Calculated properties

## AgAl$_7$ (space group Cmmm)
PET-MAD-S 1.6 (machine-learned potential) results
minimum optical phonon frequency ω$_{min}$ at the Γ point (imaginary modes negative): 103.4 cm⁻¹

## ZrIn$_3$ (space group I4/mmm)
hybrid DFT (HSE06) results
calculated band-gap energy: 0.0 eV

## SrFe$_2$O$_6$ (space group P$\bar{3}$1m)
DFT (PBEsol) results
remark: not the ground state
total magnetic moment per atom: 0.7 Bohr magnetons per atom

## Pt$_4$Ag$_6$LiAu (space group I4/mmm)
HSE12s results
mean atomic volume: 16 A^3/atom

## VCoSi (space group F$\bar{4}$3m)
DFT (r2SCAN) results
average electron effective mass: 0.38 m₀

## CuScSiTe4 (space group I-4)
DFT (PBEsol) results
harmonic mean of the directional hole effective masses: 1.273 m₀
C11: 38.68 GPa
C12: 18.64 GPa
C13: 26.94 GPa
C33: 30.57 GPa

## Nb$_2$W$_2$CN (space group I$\bar{4}$m2)
DFT (PBEsol) results
remark: without LO-TO splitting
maximum zone-center phonon frequency (no LO-TO splitting): 703 cm⁻¹

## BaOsRuO6 (space group P312)
MACE-MPA-0 (machine-learned potential) results
G$_H$: 28.69 GPa
VRH-averaged elastic modulus E: 77.68 GPa
C11: 167.2 GPa
C12: 99.19 GPa
C13: 51.32 GPa
C33: 104.0 GPa

## Li$_2$H$_4$O$_2$BrI (space group Pmm2)
DFT-LDA results
remark: doubtful
harmonic mean of the directional hole effective masses: 0.689 m₀

## CoPtSi$_4$ (space group P4/mmm), at 3 gigapascals
DFT (r2SCAN) results
length of lattice vector a: 3.791 Å
c-axis lattice parameter: 5.785 Å
mass per unit volume: 7.316 g/cm³
mean distance to the closest neighbouring atom: 2.330 Å
minimum first-shell coordination distance d$_{min}$ of Pt: 2.472 Å
longest Pt–X distance (X = first-shell neighbor): 2.472 Å

## Zn$_3$Cd$_2$In$_2$S$_8$ (space group F222), -2.4% (001) biaxial strain
PET-OMat-S+D3(BJ) (machine-learned potential) results
mean atomic volume: 22 A^3/atom

## RhAl$_6$Ge$_2$ (space group P$\bar{6}$2m)
HISS results
DOS within ~0.2 eV of E$_F$: 0.146 states/eV per atom